Computed values

Within LC-ωPBE-D3(BJ)/SMD//B3LYP-D4, the aqueous cleavage of the B-O bond of B(OH)2-OSi(OH)3 (a cluster model of borosilicate glass) by H3PO4 (3 further explicit waters, etchant at 1 mol/L, associative path) (remark: this method missed its lab check; the change with temperature is unreliable) is found to have a log10 k (Eyring, per bond, k in s⁻¹, 80 °C, 1 M etchant) of 3.8 and a log10 k (Eyring, per bond, k in s⁻¹, 160 °C, 1 M etchant) of 3.5. HCl-mediated Ga–N bond scission in the GaN model cluster GaCl2(H2O)-NH2 in water (3 further explicit waters, etchant at 1 mol/L, its parts already together, a path on which the metal first binds the new group) was studied in PBE0-D3(BJ)/SMD//B3LYP-D4 (remark: this method missed its lab check; the change with temperature is unreliable; the metal has fewer neighbors than in many solids, so may react far more easily than its film; the metal may hold too few waters; ωB97M-V's barriers on metals are below measured ones), where its common logarithm of the transition-state theory (TST) rate per bond per second with 1 molar pre-associated etchant at 80 °C equals 5.3.